Computed values

compound; space group; theory; result
Ce3UN6; R-3, rhombohedral; r²SCAN; "principal EFG component V_zz at the Ce site -18.0 ×10²¹ V/m²; Ce quadrupolar asymmetry parameter η_Q 0.06"
CsAg3Cl4; Cmmm; r2SCAN+rVV10; "principal EFG component V_zz at the Cs site 4.88 ×10²¹ V/m²; Cs quadrupolar asymmetry parameter η_Q 0.30; absolute value of the nuclear quadrupole coupling constant of cesium 0.405 MHz; highest zero-field quadrupole resonance frequency of the Cs nuclei 0.086 MHz; principal EFG component V_zz at the Cl site 8.37 ×10²¹ V/m²; Cl quadrupolar asymmetry parameter η_Q 0.97"
LaRuZn2; P21/m, monoclinic; r²SCAN; "principal EFG component V_zz at the La site 12.5 ×10²¹ V/m²; La quadrupolar asymmetry parameter η_Q 0.34; absolute value of the nuclear quadrupole coupling constant of lanthanum 62.3 MHz; highest zero-field quadrupole resonance frequency of the La nuclei 13.2 MHz; principal EFG component V_zz at the Ru site 13.9 ×10²¹ V/m²; Ru quadrupolar asymmetry parameter η_Q 0.20"
Rb4Cd3SnBr12; Im-3m, cubic; r2SCAN+rVV10; "principal EFG component V_zz at the Rb site 0.58 ×10²¹ V/m²; Rb quadrupolar asymmetry parameter η_Q 0.00; absolute value of the nuclear quadrupole coupling constant of rubidium 1.86 MHz; highest zero-field quadrupole resonance frequency of the Rb nuclei 0.930 MHz; principal EFG component V_zz at the Cd site -2.53 ×10²¹ V/m²; Cd quadrupolar asymmetry parameter η_Q 0.00"
Sr7CaPd2O12; R32, rhombohedral; r²SCAN; "principal EFG component V_zz at the Ca site -5.42 ×10²¹ V/m²; Ca quadrupolar asymmetry parameter η_Q 0.00; absolute value of the nuclear quadrupole coupling constant of calcium 5.35 MHz; highest zero-field quadrupole resonance frequency of the Ca nuclei 1.15 MHz"
CaPdSi; P21/c, monoclinic; r²SCAN; "principal EFG component V_zz at the Ca site 1.26 ×10²¹ V/m²; Ca quadrupolar asymmetry parameter η_Q 0.93; absolute value of the nuclear quadrupole coupling constant of calcium 1.25 MHz; highest zero-field quadrupole resonance frequency of the Ca nuclei 0.242 MHz; principal EFG component V_zz at the Si site 2.79 ×10²¹ V/m²; Si quadrupolar asymmetry parameter η_Q 0.93"
Ba12SrAg6; Im-3; r²SCAN; "principal EFG component V_zz at the Ba site -3.04 ×10²¹ V/m²; Ba quadrupolar asymmetry parameter η_Q 0.47; absolute value of the nuclear quadrupole coupling constant of barium 17.3 MHz; highest zero-field quadrupole resonance frequency of the Ba nuclei 8.99 MHz; principal EFG component V_zz at the Sr site 0.00 ×10²¹ V/m²; principal EFG component V_zz at the Ag site 7.86 ×10²¹ V/m²"
Gd3Ag3Ge2Si; P-62m, hexagonal; r²SCAN; "principal EFG component V_zz at the Gd site 7.11 ×10²¹ V/m²; Gd quadrupolar asymmetry parameter η_Q 0.47; absolute value of the nuclear quadrupole coupling constant of gadolinium 218 MHz; highest zero-field quadrupole resonance frequency of the Gd nuclei 113 MHz; principal EFG component V_zz at the Ag site -0.47 ×10²¹ V/m²; Ag quadrupolar asymmetry parameter η_Q 0.53"
BaAu2ZnIn; I-4m2, tetragonal; r²SCAN; "principal EFG component V_zz at the Ba site 5.24 ×10²¹ V/m²; Ba quadrupolar asymmetry parameter η_Q 0.00; absolute value of the nuclear quadrupole coupling constant of barium 29.9 MHz; highest zero-field quadrupole resonance frequency of the Ba nuclei 15.0 MHz; principal EFG component V_zz at the Zn site 1.29 ×10²¹ V/m²; Zn quadrupolar asymmetry parameter η_Q 0.00"
YAu6Sn; C2/m, monoclinic; r²SCAN; "principal EFG component V_zz at the Y site -4.37 ×10²¹ V/m²; Y quadrupolar asymmetry parameter η_Q 0.42; principal EFG component V_zz at the Sn site -5.82 ×10²¹ V/m²; Sn quadrupolar asymmetry parameter η_Q 0.97"
Y5PtIn2; Pbam, orthorhombic; r²SCAN; "principal EFG component V_zz at the In site 12.6 ×10²¹ V/m²; In quadrupolar asymmetry parameter η_Q 0.02; absolute value of the nuclear quadrupole coupling constant of indium 235 MHz; highest zero-field quadrupole resonance frequency of the In nuclei 39.1 MHz"
BaPdAuAl2; P4/nmm, tetragonal; r²SCAN; "principal EFG component V_zz at the Ba site 0.36 ×10²¹ V/m²; Ba quadrupolar asymmetry parameter η_Q 0.00; absolute value of the nuclear quadrupole coupling constant of barium 2.06 MHz; highest zero-field quadrupole resonance frequency of the Ba nuclei 1.03 MHz; principal EFG component V_zz at the Pd site 10.5 ×10²¹ V/m²; Pd quadrupolar asymmetry parameter η_Q 0.00"
BaCo2GeP; I4mm, tetragonal; r²SCAN; "principal EFG component V_zz at the Ba site -11.9 ×10²¹ V/m²; Ba quadrupolar asymmetry parameter η_Q 0.00; absolute value of the nuclear quadrupole coupling constant of barium 68.1 MHz; highest zero-field quadrupole resonance frequency of the Ba nuclei 34.1 MHz; principal EFG component V_zz at the Co site -1.49 ×10²¹ V/m²; Co quadrupolar asymmetry parameter η_Q 0.50"
KTl2AuO2; Pnnm, orthorhombic; r2SCAN+rVV10; "principal EFG component V_zz at the K site 4.49 ×10²¹ V/m²; K quadrupolar asymmetry parameter η_Q 0.54; absolute value of the nuclear quadrupole coupling constant of potassium 6.55 MHz; highest zero-field quadrupole resonance frequency of the K nuclei 3.43 MHz; principal EFG component V_zz at the Tl site 45.1 ×10²¹ V/m²; Tl quadrupolar asymmetry parameter η_Q 0.31"
Ba2Sr2In2N; I41/amd, tetragonal; r²SCAN; "principal EFG component V_zz at the N site -1.66 ×10²¹ V/m²; N quadrupolar asymmetry parameter η_Q 0.00; absolute value of the nuclear quadrupole coupling constant of nitrogen 0.822 MHz; highest zero-field quadrupole resonance frequency of the N nuclei 0.617 MHz"
CaYIn2; P4/mmm, tetragonal; r²SCAN; "principal EFG component V_zz at the In site -0.29 ×10²¹ V/m²; In quadrupolar asymmetry parameter η_Q 0.00; absolute value of the nuclear quadrupole coupling constant of indium 5.40 MHz; highest zero-field quadrupole resonance frequency of the In nuclei 0.900 MHz"
Sr2CaSbN; P4/mmm, tetragonal; r2SCAN+rVV10; "principal EFG component V_zz at the Sr site -18.8 ×10²¹ V/m²; Sr quadrupolar asymmetry parameter η_Q 0.04; absolute value of the nuclear quadrupole coupling constant of strontium 139 MHz; highest zero-field quadrupole resonance frequency of the Sr nuclei 23.1 MHz; principal EFG component V_zz at the Ca site -10.7 ×10²¹ V/m²; Ca quadrupolar asymmetry parameter η_Q 0.00"
Sr4RhAg; C2/c; r²SCAN; "principal EFG component V_zz at the Rh site -6.17 ×10²¹ V/m²; Rh quadrupolar asymmetry parameter η_Q 0.43; principal EFG component V_zz at the Ag site 4.55 ×10²¹ V/m²; Ag quadrupolar asymmetry parameter η_Q 0.18"
Cs2TlAcBr6; P21/c; r2SCAN+rVV10; "principal EFG component V_zz at the Ac site 5.37 ×10²¹ V/m²; Ac quadrupolar asymmetry parameter η_Q 0.36"
GaNpSn2Br8; P2/m, monoclinic; r2SCAN+U; "principal EFG component V_zz at the Ga site 1.41 ×10²¹ V/m²; Ga quadrupolar asymmetry parameter η_Q 0.71; absolute value of the nuclear quadrupole coupling constant of gallium 5.82 MHz; highest zero-field quadrupole resonance frequency of the Ga nuclei 3.15 MHz; principal EFG component V_zz at the Sn site -3.80 ×10²¹ V/m²; Sn quadrupolar asymmetry parameter η_Q 0.24"
LiBaLaBr6; P-31c; r2SCAN+rVV10; "principal EFG component V_zz at the Li site -0.014 ×10²¹ V/m²; Li quadrupolar asymmetry parameter η_Q 0.00; absolute value of the nuclear quadrupole coupling constant of lithium 0.013 MHz; highest zero-field quadrupole resonance frequency of the Li nuclei 0.007 MHz; principal EFG component V_zz at the Ba site 0.077 ×10²¹ V/m²; Ba quadrupolar asymmetry parameter η_Q 0.00"
Na5InO4; Pbca; r²SCAN; "principal EFG component V_zz at the In site -6.10 ×10²¹ V/m²; In quadrupolar asymmetry parameter η_Q 0.33; absolute value of the nuclear quadrupole coupling constant of indium 114 MHz; highest zero-field quadrupole resonance frequency of the In nuclei 18.8 MHz"
Ta2RhAl3; P63/mmc; r²SCAN; "principal EFG component V_zz at the Al site -1.14 ×10²¹ V/m²; Al quadrupolar asymmetry parameter η_Q 0.21; absolute value of the nuclear quadrupole coupling constant of aluminum 4.04 MHz; highest zero-field quadrupole resonance frequency of the Al nuclei 1.20 MHz"
MgPd5Si; P4/mmm, tetragonal; r²SCAN; "principal EFG component V_zz at the Mg site -0.14 ×10²¹ V/m²; Mg quadrupolar asymmetry parameter η_Q 0.00; absolute value of the nuclear quadrupole coupling constant of magnesium 0.679 MHz; highest zero-field quadrupole resonance frequency of the Mg nuclei 0.204 MHz; principal EFG component V_zz at the Si site -0.17 ×10²¹ V/m²; Si quadrupolar asymmetry parameter η_Q 0.00"